Computed values

Calculations on the band of the C-C stretch of CH3 bonded to C (mixed with the N-C stretch of CH3 bonded to N; the higher in wavenumber of 2 such; one mode per cell) at the reacting site before the step (O)2Hf(NEtMe)2* + H2O → (O)2Hf(NEtMe)(OH)* + HNEtMe (earlier: Hf(NEtMe)4 binds at O-H and loses NEtMe as HNEtMe, then the grafted group loses NEtMe as HNEtMe to another O-H) on amorphous SiO₂ surface carrying 4.1 × 10¹⁴ OH/cm² (cell covering 1.5 square nanometres) with r2SCAN+rVV10 (remark: such values missed their lab check in r2SCAN+rVV10; one small patch, and a learned potential made the glass) yield a harmonic wavenumber of 1047 cm-1.

With DD-PBE0 on HSE06 geometries, we obtain for a complex of a substitutional nitrogen atom and a substitutional sulfur atom in diamond cubic silicon (charge 0, spin 1/2, about C3v symmetry, nucleus: Si with 4 Si at 2.35 to 2.36 Å, 3.84 Å from the atom with the most spin, mean of 3 alike) (remark: the cell is far too small for this state; sensitive to the k-mesh) a spin-up minus spin-down electron count in the atom's Voronoi cell of 0.007 electrons.

With hybrid DFT (HSE06), we obtain for a complex of a titanium dopant on a hafnium site and interstitial hydrogen in ordered Hf₀.₅Zr₀.₅O₂ [Pc] (polar orthorhombic phase, Hf and Zr in alternate (001) planes, charge 0, spin 1/2, about C1 symmetry, nucleus: Hf with 7 O at 2.02 to 2.26 Å, 3.99 Å from the atom with the most spin) (remark: hardly checked against measurements for such a metal; the isotropic part lacks core polarization) a ¹⁷⁷Hf HFC principal value A_ii (lowest in magnitude) of 1.13 MHz, a ¹⁷⁷Hf A-tensor eigenvalue of intermediate magnitude of 1.19 MHz and a ¹⁷⁷Hf A-tensor eigenvalue of largest magnitude of 1.54 MHz.

With hybrid DFT (HSE06), we obtain for interstitial platinum in rutile magnesium fluoride a d_NN(Pt–F) at q = +4 of 1.91 Å, a d_NN(Pt–F) at q = +3 of 1.94 Å, a d_NN(Pt–F) at q = +2 of 1.93 Å, a d_NN(Pt–F) at q = +1 of 2.00 Å, a d_NN(Pt–F) at q = 0 of 1.98 Å and a d_NN(Pt–Mg) at q = -2 of 2.41 Å.

With DD-PBE0 on HSE06 geometries, we obtain for a complex of a nitrogen dopant on an oxygen site and a zinc dopant on a tin site in rutile tin dioxide [P4₂/mnm] (charge +2, spin 1/2, about C1 symmetry, nucleus: Zn with 3 O at 1.86 to 1.91 Å and 1 N at 2.17 Å, part of the defect, 2.17 Å from the atom with the most spin) (remark: the isotropic part lacks core polarization) an isotropic part of the zinc-67 hyperfine coupling of 0.95 MHz and an axial hyperfine parameter b(⁶⁷Zn) (where A∥ = a + 2b) of 4.75 MHz.

Calculations on a complex of a vanadium dopant on a silicon site and a vacant carbon site in 4H-silicon carbide (4H polytype, charge 0, spin 1/2, on the hexagonal site of C and the hexagonal site of Si, about Cs symmetry, nucleus: C with 3 Si at 1.86 to 1.89 Å and 1 V at 2.05 Å, 2.05 Å from the atom with the most spin) with DD-PBE0 on HSE06 geometries yield an isotropic HFCC for ¹³C of -15.6 MHz, a ¹³C anisotropic hyperfine parameter b (A∥ = a + 2b) of -0.60 MHz and a spin-up minus spin-down electron count in the atom's Voronoi cell of -0.016 electrons.

Calculations on a complex of a germanium dopant on an aluminum site and a hafnium dopant on an aluminum site in alpha-alumina [R-3c] (charge +1, spin 1/2, about C3 symmetry, nucleus: Al with 6 O at 1.81 to 2.03 Å, 3.77 Å from the atom with the most spin, mean of 3 alike) with PBEsol on HSE06 geometries (remark: this charge is never the stable one) yield a quadrupole coupling constant C_Q(²⁷Al) of 3.48 MHz and a spin-up minus spin-down electron count in the atom's Voronoi cell of 0.003 electrons.

With HSE06 on r2SCAN geometries, we obtain for a Ga atom (bonded to 4 O; 3.24 Å from the defect) at an O vacancy holding one H (charge -1; as H on metal; the missing O was bonded to 3 Ga; nearest metals Ga at 1.6 Å, Ga at 1.7 Å, Ga at 2.1 Å, Ga at 3.4 Å and Ga at 3.5 Å) in amorphous oxide with a metal composition of In:Ga:Zn = 1:4:1 (remark: such values missed their lab check; a learned potential made the glass; metals trap two of the electrons, and in HSE06 such forms are almost never as stable as charge +1; the sign means little, as η is near 1) a ⁷¹Ga C_Q of -10.2 MHz.

Calculations on gaseous YCl3(NMe3) (name: trichloro(trimethylamine)yttrium) with G0W0@ωB97X-D3(BJ)//ωB97X-D3(BJ) (remark: not checked against measurements) yield an ionisation energy of occupied level 1, counted from the highest, degenerate levels grouped of 11.2 eV, an ionisation energy of occupied level 2, counted from the highest, degenerate levels grouped of 11.4 eV, an ionisation energy of occupied level 3, counted from the highest, degenerate levels grouped of 11.6 eV, an ionisation energy of occupied level 4, counted from the highest, degenerate levels grouped of 11.8 eV, an ionisation energy of occupied level 5, counted from the highest, degenerate levels grouped of 12.2 eV and an ionisation energy of occupied level 6, counted from the highest, degenerate levels grouped of 14.4 eV.

With harmonic transition-state theory on rev-vdW-DF2, we obtain for the reaction HCOOH* → CHOH* + O* on Mo(110) precovered with 2.7 CH2CHCH2 per nm² (1.12 nm² cell) (remark: this method missed its lab check on clean surfaces' barriers; an adsorbed state may be short-lived) a log10 k_b (s⁻¹ per site, unit coverages) at 300 °C of -1.9.

With DFT (r2SCAN), we obtain for C on O's site next to La on Hf's site in monoclinic HfO2 [P21/c] (on the O site with 3 Hf neighbours at a mean 2.08 Å, net spin 0 μB at charge +3 and 1 μB at charge +2) (remark: it has rearranged away from the named sites; this method missed its lab check) a (+2/+3) triple donor level above the valence band of 2.19 eV and a (+2/+3) triple donor level below the conduction band of 2.40 eV.

With harmonic transition-state theory on optB88-vdW//rev-vdW-DF2, we obtain for the decomposition of surface-bound CHOH to surface-bound HCO and hydrogen adatom on Rh(100) (remark: the same calculation in rev-vdW-DF2 missed its lab check on barriers; further bonds break past the saddle) a log10 k_f(200 °C) in s⁻¹ of 9.1, a log10 k_f(300 °C) in s⁻¹ of 9.8, a log10 k_f(400 °C) in s⁻¹ of 10.3 and a log10 k_b (s⁻¹ per site, unit coverages) at 300 °C of 3.3.

With DFT (r2SCAN), we obtain for cubic ZnS (F-43m) with Ga/(Ga+Zn) = 1.56% (4.0×10²⁰ cm⁻³) (regularly spaced neutral dopants, constrained to the pristine r2SCAN cell) (remark: not checked against measurements) an average linear lattice expansion if the cell were free to relax of 0.125 %, a linear lattice dilation per unit dopant density of 3.12 Å³ and a computed strain-induced band-gap shift (dopant lattice strain only) of -0.017 eV.

Calculations on a Ga atom (bonded to 4 O; 3.69 Å from the defect) at an O vacancy holding one H (charge +1; as H on metal; the missing O was bonded to 1 In and 2 Ga; nearest metals Ga at 1.9 Å, In at 2.2 Å, Ga at 2.3 Å, Ga at 3.1 Å and Ga at 3.7 Å) in amorphous oxide of In and Ga in the atomic ratio 1:2 with DFT (r2SCAN) (remark: such values missed their lab check; a learned potential made the glass) yield a ⁷¹Ga C_Q of 17.5 MHz and a η_Q of 0.57.

Calculations on Zn2SnO4 (P4122) with Ta on 12.5% of the Zn sites (3.1×10²¹ cm⁻³) (periodic array of neutral dopants, site beside 6 O, at the undoped r2SCAN lattice, site symmetry 1, no spin-orbit coupling) with DFT (r2SCAN) (remark: not checked against measurements; its carriers are neither clearly free nor bound) yield a doping-induced shift of the lowest level of the split valence band edge (majority spin) of -0.244 eV, a spectral weight of the lowest level of the split valence band edge (majority spin) of 13 %, a doping-induced shift of the second-lowest level of the split valence band edge (majority spin) of -0.122 eV, a majority-spin spectral weight of the second-lowest level of the split valence band edge of 17 %, a doping shift of level 3 (counted upward in energy) of the split VBM, majority spin of -0.004 eV and a majority-spin weight of the third-lowest level split from the VBM of 28 %.

Calculations on gaseous TaCl4(hfac) (name: tetrachloro(hexafluoroacetylacetonato)tantalum) with ωB97X-D3(BJ) yield a min. Ta-Cl distance (centre to ligand) of 2.268 Å, a longest Ta(center)–Cl(ligand) distance of 2.319 Å, a Ta–O distance (center to ligand) of 2.105 Å, a min ∠Cl-Ta-Cl of 95 degrees, a widest Cl–Ta–Cl angle of 164 degrees and a smallest Cl–Ta–O bond angle of 84 degrees.